Calculated properties

| Compound | System | Method | Remark | Result |
|---|---|---|---|---|
| bare GaN(10-10) following fluorine adsorption, 2.0 × 10¹⁴ cm⁻² F added | reaction HF(g) → F(surface) + 1/2 H2(g), 0.99 nm² cell | RPBE//r²SCAN+rVV10 | not checked against measurements | mean reaction energy (from zero up to this coverage) 0.04 eV |
| restructured a-Si<sub>3</sub>N<sub>4</sub> bearing F and NH, with 5.2 N nm⁻² each replaced by 3 F | reaction N(surface) + 3 HF(g) → 3 F(surface) + NH3(g), 1.16 nm² cell | rev-vdW-DF2//r²SCAN+rVV10 | not checked against measurements; a rebuilt layer, which a real surface needn't reach; its edge-sharing tetrahedra may be unusually reactive; one patch of a glass that a learned potential made | mean reaction energy (from zero up to this coverage) -3.39 eV; mean reaction energy (from 3.4 per nm² up to this coverage) -3.17 eV |
| I/Ru(10-10) with 6.5 I atoms nm⁻² adsorbed on the originally clean surface | reaction 1/2 I2(g) → I(surface), 0.92 nm² cell | RPBE//r²SCAN+rVV10 | r2SCAN+rVV10 missed its lab check; its electronic state is in doubt; r2SCAN+rVV10's magnetism here may be an artefact | mean reaction energy (from zero up to this coverage) -1.60 eV; mean reaction energy (from 4.4 per nm² up to this coverage) -1.00 eV |
| rearranged form of bare C54-TiSi2(001), after adsorbing 7.7 Br per nm² | reaction 1/2 Br2(g) → Br(surface), 1.57 nm² cell | r²SCAN+rVV10 | not checked against measurements; a rebuilt layer, which a real surface needn't reach | mean reaction energy (from zero up to this coverage) -2.12 eV; mean reaction energy (from 5.1 per nm² up to this coverage) -1.37 eV |
| O/Ag(100) with 0.8 O atoms nm⁻² adsorbed on the originally clean surface | reaction 1/2 O2(g) → O(surface), 1.33 nm² cell | RPBE//r²SCAN+rVV10 | r2SCAN+rVV10 missed its lab check | mean reaction energy (from zero up to this coverage) -0.29 eV |
| monolayer MoS<sub>2</sub> + 2.9 H/nm² adsorbed | reaction H(g) → H(surface), 1.40 nm² cell | HSE06//r²SCAN+rVV10 | not checked against measurements; a rebuilt layer, which a real surface needn't reach | mean reaction energy (from zero up to this coverage) -1.18 eV |
| initially bare Cu2O(111), after adsorbing 4.8 HCl per nm² | reaction HCl(g) → HCl(surface, split or whole), 1.24 nm² cell | (RPA+rSE)@PBEsol//r²SCAN+rVV10 | not checked against measurements; a rebuilt layer, which a real surface needn't reach | mean reaction energy (from zero up to this coverage) -1.88 eV |
| initially bare diamond(100), with symmetric dimers (2×1), after adsorbing 11.9 Cl per nm² | reaction 1/2 Cl2(g) → Cl(surface), 1.01 nm² cell | HSE06//r²SCAN+rVV10 | r2SCAN+rVV10 missed its lab check on metals; r2SCAN+rVV10's magnetism here may be an artefact | mean reaction energy (from zero up to this coverage) -1.19 eV; mean reaction energy (from 7.9 per nm² up to this coverage) 0.29 eV |
| initially clean Si(100)-p(2×2) with buckled dimers after adsorption of 10.2 S atoms per nm² | reaction 1/2 S2(g) → S(surface), 1.18 nm² cell | RPBE//r²SCAN+rVV10 | r2SCAN+rVV10 missed its lab check on metals; a rebuilt layer, which a real surface needn't reach | mean reaction energy (from zero up to this coverage) -1.75 eV; mean reaction energy (from 6.8 per nm² up to this coverage) -1.25 eV |
| F/Cu(100) with 7.9 F atoms nm⁻² adsorbed on the originally clean surface | reaction F(g) → F(surface), 1.01 nm² cell | rev-vdW-DF2//r²SCAN+rVV10 | r2SCAN+rVV10 missed its lab check | mean reaction energy (from zero up to this coverage) -4.08 eV |
| initially bare ZrN(100), after adsorbing 7.2 Br per nm² | reaction Br(g) → Br(surface), 0.84 nm² cell | rev-vdW-DF2//r²SCAN+rVV10 | not checked against measurements | mean reaction energy (from zero up to this coverage) -3.61 eV |
| 4H-SiC(11-20), clean before adsorbing 3.7 O nm⁻² | reaction 1/2 O2(g) → O(surface), 1.07 nm² cell | HSE06//r²SCAN+rVV10 | r2SCAN+rVV10 missed its lab check on metals; a lower structure may exist; a rebuilt layer, which a real surface needn't reach | mean reaction energy (from zero up to this coverage) -3.91 eV; mean reaction energy (from 0.9 per nm² up to this coverage) -4.35 eV |
| Ge(110), H-capped at every top Ge atom, with Br in place of 2.2 H per nm² | reaction H(surface) + 1/2 Br2(g) → Br(surface) + 1/2 H2(g), 1.36 nm² cell | rev-vdW-DF2//r²SCAN+rVV10 | r2SCAN+rVV10 missed its lab check on metals | mean reaction energy (from zero up to this coverage) -1.36 eV |
| initially bare Ta(110), after adsorbing 6.5 Cl per nm² | reaction HCl(g) → Cl(surface) + 1/2 H2(g), 0.92 nm² cell | RPBE//r²SCAN+rVV10 | r2SCAN+rVV10 missed its lab check | mean reaction energy (from zero up to this coverage) -1.89 eV |
| S/W(110) with 4.7 S atoms nm⁻² adsorbed on the originally clean surface | reaction 1/2 S2(g) → S(surface), 0.85 nm² cell | r²SCAN+rVV10 | this method missed its lab check | mean reaction energy (from zero up to this coverage) -4.06 eV; mean reaction energy (from 3.5 per nm² up to this coverage) -3.64 eV |
| structurally rearranged amorphous SiO<sub>2</sub> carrying free OH groups after adsorbing 4.1 HF molecules per square nanometer | reaction HF(g) → HF(surface, split or whole), 1.45 nm² cell | r²SCAN+rVV10 | not checked against measurements; a rebuilt layer, which a real surface needn't reach; its edge-sharing tetrahedra may be unusually reactive; one patch of a glass that a learned potential made | mean reaction energy (from 2.8 per nm² up to this coverage) -0.88 eV |